DFT results

alpha-quartz GeO2 (P3121), Al on Ge's site next to N on O's site, charge 0, spin 1, about C1 symmetry, nucleus: Ge with 3 O at 1.73 Å and 1 N at 1.88 Å, 1.88 Å from the atom with the most spin | DFT-HSE06 (remark: the isotropic part lacks core polarization) | ⁷³Ge principal hyperfine coupling constant of smallest magnitude: 13.5 MHz | ⁷³Ge hyperfine principal value A2 (ordered by magnitude): 13.8 MHz | principal component of A(⁷³Ge) with the largest absolute value: 15.2 MHz
diamond-cubic Ge (Fd-3m), Ga on Ge's site next to N on Ge's site, at the measured lattice, charge -1, spin 1/2, about C3v symmetry, nucleus: Ge with 4 Ge at 2.45 to 2.46 Å, 9.67 Å from the atom with the most spin, mean of 3 alike | DFT-HSE06 (remark: the cell is far too small for this state; sensitive to the k-mesh; rough, as it's sensitive to the k-mesh; the isotropic part lacks core polarization) | ⁷³Ge principal hyperfine coupling constant of smallest magnitude: -6.08 MHz | ⁷³Ge hyperfine principal value A2 (ordered by magnitude): -6.08 MHz | principal component of A(⁷³Ge) with the largest absolute value: -6.52 MHz
zinc-blende SiGe (F-43m), Mn on Si's site, an ordered alloy, charge 0, spin 3/2, about C3v symmetry, nucleus: Ge with 4 Si at 2.40 to 2.41 Å, 6.05 Å from the atom with the most spin, mean of 6 alike | DFT-HSE06 (remark: may be spin-contaminated; sensitive to the k-mesh; the isotropic part lacks core polarization) | ⁷³Ge principal hyperfine coupling constant of smallest magnitude: 0.16 MHz | ⁷³Ge hyperfine principal value A2 (ordered by magnitude): 0.19 MHz | principal component of A(⁷³Ge) with the largest absolute value: 1.79 MHz